Computed values

* MnFr2Cl4 [#139], Br replacing Cl (Br_Cl) (next to 1 Mn), 1/16 substitution: DFT-PBEsol net μ_spin per cell 0.000 μ_B, maximum site-projected spin moment 4.354 μ_B
* Pb2AsI [R3m], P substituting for As, 1 in 7: DFT-PBEsol energy of substitution 0.1 eV
* Co4VTi3 [#123], (110)-oriented surface, 4.1 Å slab: SevenNet-0 (machine-learned potential) γ_surf 1.5 J/m^2
* Zr3Ge2 [#127], Nb replacing Zr (Nb_Zr) (4-fold site), 1/18 substitution: DFT-PBEsol energy of substitution 0.5 eV
* potassium dichloroiodate (KICl2) [#15], neutral K self-interstitial (K_i), supercell size: 32 atoms, reference: pure elements: DFT (r2SCAN) (remark: doubtful: it includes the strain energy of another functional's geometry) defect formation energy -2.0 eV
* Au3PdMn2 [#65], neutral Mn vacancy (V_Mn), simulation box of 36 atoms: DFT (r2SCAN) average outward relaxation of the first-neighbor shell around the defect -0.026 Å, maximum displacement of a host atom from its unrelaxed position 0.075 Å
* MgLa2Au3Ga4 [P-4m2], neutral C interstitial, 30-atom cell, from the pure elements: AM05 (remark: doubtful: it includes the strain energy of another functional's geometry) defect formation energy 1.9 eV
* Mg5STe4 [#119], (100)-oriented surface, 9.0 Å slab: DFT (r2SCAN) (remark: doubtful: the cells may differ in a second way, such as a distortion that only some of them made, so their differences needn't come from the stated change) VBM depth below vacuum 6.0 eV
* FeVTa2 [#123], Co replacing Fe (Co_Fe), 1/8 substitution: DFT-PBEsol D(E) averaged from about 0.4 eV below to about 0.4 eV above E_F 0.818 states/eV per atom, spin polarization ratio near the Fermi energy 6.63 %, maximum site-projected spin moment 0.566 μ_B
* ZnPd4Ti2Mg [#166], neutral Mg vacancy (V_Mg), simulation box of 32 atoms: HISS D(E) averaged from about 0.4 eV below to about 0.4 eV above E_F 0.593 states/eV per atom
* HgPb2S2I2 [#12]: TM directional harmonic mean hole mass ⟨1/m_h*⟩⁻¹ 6.934 mₑ
* Cu5Au4Ni [#123], (110)-oriented surface, 7.9 Å slab: DFT (r2SCAN) γ_surf 1.4 J/m^2
* Ge2Si [Pmm2]: DFT-PBEsol computed largest spacing between adjacent energy levels near the Fermi level 0.234 eV, computed energy gap between occupied and unoccupied states 0.234 eV
* L12 PtFe3, Au replacing Pt (Au_Pt), 1/8 substitution: AM05 (remark: doubtful: it includes the strain energy of another functional's geometry) energy of substitution 0.7 eV
* Al4Ga2P3As3 [#25]: hybrid DFT (HSE06) computed largest spacing between adjacent energy levels near the Fermi level 1.979 eV, computed energy gap between occupied and unoccupied states 1.979 eV
* L10 NiPt [P4/mmm], Zn substituting for Ni, 1 in 16: DFT-PBEsol D(E) averaged from about 0.4 eV below to about 0.4 eV above E_F 1.448 states/eV per atom, spin polarization ratio near the Fermi energy -31.67 %, net μ_spin per cell 14.8 μ_B, maximum site-projected spin moment 0.730 μ_B
* Ta3NbN4 [Imm2], (100) surface, 4.4 Å film: DFT-PBEsol WF 4.1 eV
* ZrMgSb2 [#164]: DFT-PBEsol mean atomic volume 25 Å3/atom
* Hf2Ti2GeSi7 [C2], neutral Si vacancy (next to 3 Hf, 5 Si and 2 Ti), 24-atom cell, from the pure elements: PET-OMAD-S (machine-learned potential) defect formation energy 2.4 eV
* Sn3Si5C3Ge5 [#6], P replacing Ge (P_Ge) (site 1 of 5), 1/10 substitution: PBEsol+D3 D(E) averaged from about 0.4 eV below to about 0.4 eV above E_F 0.144 states/eV per atom
* Ti2HfZr3Ge2P [#38]: PET-OMAD-S (machine-learned potential) mean atomic volume 18 Å3/atom
* FeW2Ta3 [#123], Cu replacing Fe (Cu_Fe), 1/4 substitution: PET-OMat-S (machine-learned potential) energy of substitution 0.8 eV
* Zn2AgPd8, slab cut parallel to the (010) plane, thickness ≈ 10 Å, indices referred to the ordered cell, Ni substituted for the outermost Pd: DFT-PBEsol average distance from each atom to its closest neighbor 2.513 Å, thickness between the outermost atoms 9.774 Å
* TiTaW2 [Imm2]: EAM (force field) Voigt–Reuss–Hill shear modulus 97.41 GPa, modulus of elasticity (Hill average) 252.5 GPa, Voigt-Reuss-Hill Poisson ratio ν_VRH 0.296, polycrystalline longitudinal elastic wave velocity v_l 4.773 km/s, S-wave velocity of the polycrystalline material 2.568 km/s, Θ_D (elastic) 333.5 K
* Cu3AsS4 [#215], vanadium replacing As, 1/4 substitution: r2SCAN+rVV10+SOC (remark: doubtful: the average over energy may be far from the value at the Fermi level itself, and can even change the other way) D(E) averaged from about 0.4 eV below to about 0.4 eV above E_F 0.331 states/eV per atom
* ZrHfSe3Te [#164], neutral Hf vacancy (V_Hf), supercell size: 36 atoms, reference: pure elements: HSE06+D3(BJ) (remark: doubtful: it includes the strain energy of another functional's geometry) defect formation energy 9.0 eV
* Ti5Te4 [I4/m], (101) surface, 13.8 Å film: vdW-DF3-opt1 WF 3.9 eV
* PbTiO3 [P21/m], Bi substituting for Pb, 1 in 6: hybrid DFT (HSE06) unit-cell parameter a 6.188 Å, lattice parameter b 3.832 Å, c-axis length 6.956 Å, average distance from the impurity site to the 5 nearest atoms 2.472 Å, change in cell volume per atom 1.113 %
* AlGa3Sb4 [#115], neutral Sb vacancy (V_Sb) (next to 2 Al and 2 Ga), simulation box of 32 atoms: DFT-PBEsol computed energy gap between occupied and unoccupied states 0.000 eV
* In4Te3S [Pm]: hybrid DFT (HSE06) (remark: doubtful: it includes the strain energy of another functional's geometry) energy relative to the composition-weighted average of InS and InTe in their Pnnm forms 16.61 meV/atom
* Zr2NiZn3 [P63/mmc], (10-10) surface, 13.2 Å film: BEEF-vdW (remark: doubtful: it includes the strain energy of another functional's geometry) γ_surf 1.6 J/m^2
* WAl5 [P6322], Ru substituting for W, 1 in 6: DFT (LDA) (remark: doubtful: it includes the strain energy of another functional's geometry) energy of substitution -0.6 eV